Simulation summary

DFT-r2SCAN gives PtRu$_2$Sc$_3$ (P$\bar{3}$m1, trigonal) a rigidity modulus of 72.7 GPa, a Young's modulus of 189 GPa, a lateral contraction ratio ν of 0.30, a density of 8.87 g/cc, a bulk modulus −V(∂P/∂V) of 157 GPa and a universal anisotropy index (5G_V/G$_R$ + K$_V$/K$_R$ − 6) of 0.10.

r²SCAN+U predicts that Ba$_2$Cu$_2$CmNbO$_8$ (P4/mmm, tetragonal) has a heat of formation of -2.63 eV per atom.

r²SCAN+rVV10 predicts that monoclinic Cs₂TaI₄Br₂ (C2/m) has a b-axis hole mass m$_h$,b of 5.8 m_e, a hole effective mass perpendicular to the ab plane of 8.0 m_e and a hole effective mass along the a axis of 24 m_e.

r²SCAN+U predicts that Cr$_5$O$_{10}$P$_2$ (P$\bar{1}$, triclinic) has a rigidity modulus of 39.0 GPa, a Young's modulus of 98.3 GPa, a lateral contraction ratio ν of 0.26, a density of 3.85 g/cc, a bulk modulus −V(∂P/∂V) of 42.7 GPa and a universal anisotropy index (5G_V/G$_R$ + K$_V$/K$_R$ − 6) of 4.7.

DFT-r2SCAN gives CaAgSF (P4/nmm) an electron effective mass in the ab plane of 0.37 m_e and an electron effective mass along c of 0.54 m_e.

DFT-r2SCAN gives IrAmBa$_2$O$_6$ (Fm$\bar{3}$m, cubic) a DOS(E$_F$) (with SOC) of 0.22 per eV per atom.

DFT-r2SCAN predicts that Au$_3$Pd$_4$Sb (I4/mmm, tetragonal) has a plasma energy ħω_p of 5.36 eV, a Fermi-surface rms average of v$_F$ of 7.28 ×10⁵ m/s, a ρλ of 12.9 ×10⁻¹⁶ Ω m², a smallest principal plasma frequency of 4.67 eV, a largest intraband plasma frequency of 5.67 eV and a ρλ product along the best axis of 11.4 ×10⁻¹⁶ Ω m².

Experiment gives Na2Zn(SO4)2·4H2O (P21/c) a refractive index of 1.511 (at 589 nm, middle principal value). r²SCAN shifted to the HSE06 gap predicts that Na2Zn(SO4)2·4H2O (P21/c) has a refractive index in the long-wavelength limit of 1.53, an optical dielectric constant of 2.34, a refractive index at 589 nm of 1.54, a long-wavelength birefringence of 0.010, an optical birefringence at 589 nm of 0.011 and an Abbe number (ν$_d$) of 84.

r²SCAN+rVV10 shifted to the HSE06 gap gives C$_{14}$H$_{16}$N$_2$O$_5$S (P$\bar{1}$, triclinic) an index of refraction at 589 nm for light polarized 24° from the c-axis of 1.51, a real part of the refractive index at 589 nm with the electric field 29° off the a axis of 1.89 and an index of refraction at 30° to the b-axis for a wavelength of 589 nm of 2.00.

DFT-r2SCAN gives Sn$_6$CoSc$_2$ (Cmmm, orthorhombic) a cell volume per atom of 22.3 Å³/atom.

DFT-r2SCAN predicts that RhPd2Pt2 (R-3m) has a cell volume per atom of 14.9 Å³/atom.

r²SCAN+U predicts that Ce$_2$SrRb$_3$O$_6$ (C2/m, monoclinic) has an average Rb Bader charge of 0.81 e, an average Sr Bader charge of 1.56 e, an average Ce Bader charge of 2.19 e and an average O Bader charge of -1.39 e.

r²SCAN+rVV10 predicts that Fr2PaI6 (Fm-3m) has a mean atoms-in-molecules (AIM) basin volume for Fr of 46.4 Å3, a mean atoms-in-molecules (AIM) basin volume for Pa of 22.0 Å3 and a mean atoms-in-molecules (AIM) basin volume for I of 51.5 Å3.

DFT-r2SCAN gives Pd$_4$CaBa$_2$Ge$_3$ (P$\bar{4}$m2, tetragonal) an incompressibility of 71 GPa.

r²SCAN+rVV10 predicts that GaPSe2S2 (C2) has a dE_g/dP of -137 meV/GPa, a theoretical hydrostatic deformation potential of the gap (dE_g/dlnV) of 3.60 eV, a theoretical rate of change of the minimum vertical gap with the natural logarithm of volume of 0.99 eV and a bulk modulus −V(∂P/∂V) of 26.2 GPa.

r²SCAN+rVV10 gives InSrP (P4/nmm, tetragonal) (remark: metallic, and in good metals electrons carry most of the heat) a bulk modulus divided by modulus of rigidity of 1.51, a v$_l$ of 4.13 km/s, a transverse acoustic velocity of 2.45 km/s, an average sound velocity of 2.71 km/s, a θ$_D$ of 264 K and a theoretical minimum κ$_L$ of 0.54 W m⁻¹ K⁻¹.

DFT-r2SCAN gives Y2ZrRu (Imm2) a real part of the dielectric function at 633 nm of 0.42 and an imaginary part of the dielectric constant at a wavelength of 633 nm of 19.

DFT-r2SCAN predicts that Ca2Ir3Ge5 (Ibam) has an ε″ (interband, 0.5 eV) of 58, an ε″ (interband, 0.75 eV) of 32, an ε″ (interband, 1 eV) of 24, an ε″ (interband, 1.25 eV) of 19, an ε″ (interband, 1.5 eV) of 20 and an ε″ (interband, 2 eV) of 14.

r²SCAN+U gives Cr$_4$Cu$_3$LaO$_{12}$ (Im$\bar{3}$, cubic) a heat of formation of -1.97 eV per atom.

DFT-r2SCAN predicts that ZnCoHf (P$\bar{6}$2m, hexagonal) has a minimum cobalt–zinc bond distance d$_{min}$ of 2.44 angstrom and a minimum hafnium–cobalt bond distance d$_{min}$ of 2.67 angstrom.

r²SCAN+rVV10 gives NH$_4$N$_2$SO$_2$F$_5$ (P2$_1$/m, monoclinic) a 2p-projected electron count per O site in the occupied bands of 4.5, a band center ε_2p − E$_{VBM}$ of occupied O states of -2.46 eV, a 2p-projected electron count per F site in the occupied bands of 5.3 and a band center ε_2p − E$_{VBM}$ of occupied F states of -4.95 eV.

DFT-r2SCAN gives Fe$_8$TiSc$_3$ (R3m, rhombohedral) a mean atoms-in-molecules (AIM) basin volume for Sc of 10.9 Å3, a mean atoms-in-molecules (AIM) basin volume for Ti of 12.0 Å3 and a mean atoms-in-molecules (AIM) basin volume for Fe of 15.8 Å3.

DFT-r2SCAN gives Ni$_2$Hf$_3$Ge$_3$ (Cmcm, orthorhombic) a minimum nickel–germanium bond distance d$_{min}$ of 2.31 angstrom and a minimum hafnium–germanium bond distance d$_{min}$ of 2.74 angstrom.

r²SCAN+rVV10 gives Co$_2$SbTe$_2$ (P6$_3$/mmc, hexagonal) an absolute value of the nuclear quadrupole coupling constant of antimony of 214 MHz, a highest pure quadrupole resonance frequency of antimony of 64.3 MHz, an electric field gradient V$_{zz}$ at Te of -4.62 ×10²¹ V/m² and an asymmetry parameter η of the Te EFG tensor of 0.00.